[r²SCAN] ordered Mg1.5Zn4.5Ga [Immm, orthorhombic]: formation enthalpy = -0.04 eV atom⁻¹
[r²SCAN] BaMg2PtAu intermetallic [I4mm, tetragonal]: formation enthalpy = -0.74 eV atom⁻¹
[r²SCAN] Tb3Mn3Ga2Si [P-62m]: formation enthalpy = -0.54 eV atom⁻¹
[r²SCAN+rVV10] NaUO3Cl [P2_1/m, monoclinic]: formation enthalpy = -2.85 eV atom⁻¹
[r²SCAN] BaRh2Sn [Pmmn]: formation enthalpy = -0.47 eV atom⁻¹
[r²SCAN+rVV10] C16H28N2O10PtS4 [P-1, triclinic]: formation enthalpy = -0.48 eV atom⁻¹
[r²SCAN+rVV10] rubidium cerium copper telluride RbCe2CuTe4 [Cmcm, orthorhombic]: formation enthalpy = -1.39 eV atom⁻¹
[r²SCAN+U+rVV10] Mn(CO3)(SO4) [P2_1/m, monoclinic]: formation enthalpy = -1.44 eV atom⁻¹
[r²SCAN+U] Mo2O2(PO4)(P2O7) [P-1, triclinic]: formation enthalpy = -2.22 eV atom⁻¹
[r²SCAN+rVV10] Rb2Ag2ZrS4 [C222]: formation enthalpy = -1.19 eV atom⁻¹
[r²SCAN] BaMgIrIn2 intermetallic [P4/mmm, tetragonal]: formation enthalpy = -0.46 eV atom⁻¹
[r²SCAN] barium magnesium germanide BaMgGe2 [Pnma, orthorhombic]: formation enthalpy = -0.54 eV atom⁻¹
[r²SCAN] PdPt6Zn intermetallic [P4/mmm, tetragonal]: formation enthalpy = -0.21 eV atom⁻¹
[r²SCAN] Ti(SO4)2 [R3]: formation enthalpy = -1.86 eV atom⁻¹
[r²SCAN] Li2Nd2Si3 [Cmcm]: formation enthalpy = -0.67 eV atom⁻¹
[r²SCAN] NbVCAs [P63mc]: formation enthalpy = -0.66 eV atom⁻¹